With r2SCAN+rVV10, we obtain for SnGeTe2 (space group Pnma) (remark: elastically unstable) an elastic modulus c11 of 60.7 GPa, an elastic modulus c12 of 11.0 GPa, an elastic modulus c13 of 1.0 GPa, an elastic modulus c22 of 50.7 GPa, an elastic modulus c23 of 21.8 GPa and an elastic modulus c33 of 25.9 GPa. Calculations on rhombohedral SrYS2 (space group R-3m) with DFT-r2SCAN yield a compression modulus of 74 GPa. Calculations on Sr2BiAlTe5 (space group Cmc21) with r2SCAN+rVV10 yield an elastic modulus c44 of 13.9 GPa, an elastic modulus c55 of 32.3 GPa and an elastic modulus c66 of 18.5 GPa. Calculations on rhombohedral CaY2SnO6 (space group R3) with DFT-r2SCAN yield a ΔE_hull of 58 meV per atom, a cohesive energy Ec of 6.20 eV atom⁻¹, a density of 5.17 g/cm3 and a formation energy E_f calculated with spin–orbit coupling (SOC) of -3.131 eV atom⁻¹. Calculations on Ni4RhCu4 (space group I4/mmm) with DFT-r2SCAN yield an interband contribution to ε2 at 0.5 eV of 96, an interband contribution to ε2 at 0.75 eV of 61, an interband contribution to ε2 at 1 eV of 43, an interband contribution to ε2 at 1.25 eV of 33, an interband contribution to ε2 at 1.5 eV of 26 and an interband contribution to ε2 at 2 eV of 16. With DFT-r2SCAN, we obtain for monoclinic La4CoNi (space group P2_1/m) a width of the photon-energy range with hyperbolic dispersion of 0.00 eV and a mean interband ε″ (800–2500 nm) of 43. Calculations on tetragonal La2RhSn8 (space group P4/mmm) with DFT-r2SCAN yield a colour parameter L* of 85, an a* of 0.00, a b* value of 3 and a C* of 3. Calculations on cubic CuMn4GaSe8 (space group F-43m) with DFT-r2SCAN yield a Cu magnetic moment of -0.17 Bohr magnetons, a Mn magnetic moment of 3.98 Bohr magnetons and a Ga magnetic moment of 0.05 Bohr magnetons. With DFT-r2SCAN, we obtain for orthorhombic NaAgMgF4 (space group Imma) an a-axis hole mass mh,a of 6.8 m_0, a hole effective mass along [001] of 20 m_0 and an effective mass of holes in the b direction of 41 m_0. With r2SCAN+U+rVV10, we obtain for cubic Cs4Mn3InCl12 (space group Im-3m) a ΔE_hull of 38 meV per atom and a density of 3.73 g/cm3. Calculations on monoclinic Ag3ThI2Br6 (space group C2/m) with r2SCAN+rVV10 yield an Ag-4d N(EF) per eV per Ag atom of 0.62, a Th-6d N(EF) per eV per Th atom of 0.12, a Th-5f N(EF) per eV per Th atom of 0.065, an I-5p N(EF) per eV per I atom of 1.50 and a Br-4p N(EF) per eV per Br atom of 0.29. With DFT-r2SCAN, we obtain for orthorhombic TiSi2 (space group Pnma) an EFG tensor eigenvalue Vzz for Ti of -2.69 ×10²¹ V/m², an EFG asymmetry parameter η at the Ti site of 0.62, an abs(CQ) for Ti of 16.1 MHz and a highest ν_NQR(Ti) of 3.31 MHz.